Calculated properties

- surface-fluorinated monoclinic ZrO2(-111) (F coverage: 18.0 atoms/nm²), reaction ZrH3* + F* → Zr vacancy + ZrH3F(g) at a top Zr atom (originally bonded to already come out onto the surface, 6.4 Å from its site, and has 6 F), in a rebuilt form of the surface, 1.33 nm² cell: ωB97M-V//r²SCAN+rVV10 (remark: not checked against measurements; includes a rearrangement of the surface; the surface has many rebuilt forms, and lower ones may exist; the surface is metastable, as it has a lower form) energy cost of releasing the etch product from the surface into the gas phase 3.62 eV
- cyclo[C(CH2CH3)CH2CH2CH2CH] adsorbed on Ir(211): rev-vdW-DF2 change in zero-point vibrational energy (ZPVE) upon adsorption -0.05 eV, q_Bader(ads) -0.07 e, ΔΦ (after minus before adsorption) at one adsorbate per 1.09 nm² -0.89 eV, top harmonic vibrational frequency of the adsorbed species 3014 1/cm
- CH3CHCH2 adsorbed on the Co/Si termination of CoSi2(110): optB88-vdW//rev-vdW-DF2 (remark: the same calculation in rev-vdW-DF2 missed its lab check on binding energies) harmonic Gibbs free energy of adsorption at 10 Pa and 200 °C -0.09 eV, harmonic Gibbs free energy of adsorption at 10 Pa and 300 °C 0.19 eV, harmonic Gibbs free energy of adsorption at 10 Pa and 400 °C 0.46 eV
- hydroxylated monoclinic ZrO2 (-111) surface with a bridging OH density of 4.5 nm⁻², reaction O-H* + MoO2Cl2 → O-MoO2Cl* + HCl at a full inhibitor layer of trimethoxy(propyl)silane (bound by Si(nPr)(OMe)3 + H* → SiC5H13O2* + CH4O; 2.3 per nm²), 1.33 nm² cell, gas at 10 Pa: transition-state theory on HSE06-D3(BJ)//r²SCAN+rVV10 (remark: not checked against measurements; no saddle was found; the products lie above the transition state; with estimated vibrations) decadic logarithm of the reaction probability per incident molecule at 400 °C -8.0
- (101) surface of α-cristobalite SiO2 with 4.9 Q³ silanols/nm², band of the rock of CH3 bonded to N (the 2nd highest in wavenumber of 3 such; 2 modes per cell) at the reacting site before the step O-Hf(C5H5)(NMe2)2* → O-HfH(C5H5)(NMe2)* + MeN=CH2 (earlier: HfCp(NMe2)3 binds at O-H and loses NMe2 as HNMe2), 1.6 nm² cell: r²SCAN+rVV10 (remark: such values missed their lab check in r2SCAN+rVV10) ω_harm (lowest mode of the band) 1147 1/cm, highest harmonic normal-mode frequency within the band 1159 1/cm
- Ni(CO)4(ads) → Ni(CO)3(ads) + CO(ads) on mixed-terminated (Al/Ni) NiAl(110): RPBE//rev-vdW-DF2 (remark: the reactant is unbound in this method, so this means little) activation energy from the adsorbed reactant 0.29 eV
- elementary step CHCNCH* → CHCNC* + H* at the Al/Ir-terminated (110) surface of IrAl: RPBE//rev-vdW-DF2 activation energy from the adsorbed reactant 1.42 eV
- amorphous Al2O3 with 7.2 OH per nm², reaction [C6H6N]* + MoOCl4 → Cl* + [C6H6N]MoOCl3 at a full inhibitor layer of aniline (bound by aniline + OH* → C6H6N* + H2O; 4.5 per nm²), less one molecule per cell,, 1.11 nm² cell: optB88-vdW//r²SCAN+rVV10 (remark: not checked against measurements; from a constrained structure, not a true saddle; one patch of a glass that a learned potential made; the slab has a lower form) energy of the transition state with respect to the separated reactants -0.43 eV, activation barrier relative to the adsorbed state 0.84 eV